Simulation summary

formula	symmetry	theory	result
Cd(OH)F	P212121	r²SCAN+rVV10	density 5.45 g/cm³; energy above competing phases -33 meV/atom; cohesive energy 3.58 eV/atom
NaSr3GaSb2Te2	P21/c, monoclinic	r²SCAN+rVV10	density 4.73 g/cm³; energy above competing phases 22 meV/atom; cohesive energy 3.56 eV/atom
Sc8ThGe2S8	P2/m, monoclinic	r²SCAN	density 4.28 g/cm³; cohesive energy 5.56 eV/atom; states at Fermi level 0.325 per eV per atom
Zr2Ta3C3N	P3m1, trigonal	r²SCAN	density 11.30 g/cm³; energy above competing phases 3 meV/atom; cohesive energy 8.06 eV/atom; states at Fermi level 0.21 per eV per atom
Na4Sb2O5	P-1, triclinic	r²SCAN	density 4.13 g/cm³; energy above competing phases 22 meV/atom; cohesive energy 3.81 eV/atom
Ni2IrPt	R-3m, rhombohedral	r²SCAN	density 16.07 g/cm³; energy above competing phases 77 meV/atom; cohesive energy 5.53 eV/atom; states at Fermi level 0.90 per eV per atom
K2FeAlO4	C2221, orthorhombic	r²SCAN+U	density 3.02 g/cm³; energy above competing phases 40 meV/atom
RePt3	R-3m	r²SCAN	density 21.26 g/cm³; energy above competing phases 56 meV/atom; cohesive energy 6.23 eV/atom; states at Fermi level 1.04 per eV per atom